* Ti2Tl3 (Fdd2), +3.6% shear strain between [001] and [010]: MGGAC density of states within about 0.2 eV of the Fermi level 0.648 states/eV per atom
* Na2IrF6 (P-31m), at 2.5 GPa: GGA-PBEsol density of states within about 0.2 eV of the Fermi level 0.830 states/eV per atom, spin polarisation near the Fermi level -98.00 %, largest spin moment on one atom 0.550 μB
* omega-phase Ti, +1% uniaxial strain along [0001]: TPSS (remark: doubtful: the average over energy may be far from the value at the Fermi level itself, and can even change the other way) density of states within about 0.2 eV of the Fermi level 0.973 states/eV per atom
* BaEuAg2Cu2Ge4 (C222), +1% uniaxial strain along [001]: r²SCAN density of states within about 0.2 eV of the Fermi level 0.538 states/eV per atom, spin polarisation near the Fermi level 37.92 %, largest spin moment on one atom 6.830 μB, energy relative to the unstrained cell 0.488 meV/atom, uniaxial stress, positive in tension 0.739 GPa
* Co2V2Se3S3 (Pm): PBEsol+SOC density of states within about 0.2 eV of the Fermi level 0.596 states/eV per atom
* Ca3RhCu (P21/m), -1.6% biaxial strain in the (100) plane: GGA-PBEsol (remark: doubtful) density of states within about 0.2 eV of the Fermi level 0.375 states/eV per atom
* Zr8Ni (I4/mmm): r²SCAN density of states within about 0.2 eV of the Fermi level 1.371 states/eV per atom
* TiNi2Al (P4/mmm): GGA-PBEsol density of states within about 0.2 eV of the Fermi level 0.867 states/eV per atom, mean Fermi velocity 3.121 10⁵ m/s
* AgSn (Cmmm): MS1 (remark: doubtful) density of states within about 0.2 eV of the Fermi level 0.421 states/eV per atom
* Ag3Cu5 (P2/m): HLE17 (remark: doubtful: the k-mesh, or the interpolation on it, may be too coarse) density of states within about 0.2 eV of the Fermi level 0.262 states/eV per atom
* Cd2WNbN4 (P-6m2), at 2.5 GPa: WC density of states within about 0.2 eV of the Fermi level 0.354 states/eV per atom
* NbMoPt6 (P4/mmm), -0.5% biaxial strain in the (001) plane: GGA-PBEsol density of states within about 0.2 eV of the Fermi level 0.978 states/eV per atom, spin polarisation near the Fermi level 36.10 %, largest spin moment on one atom 1.448 μB, energy relative to the unstrained cell 0.940 meV/atom, mean in-plane stress, positive in tension -1.832 GPa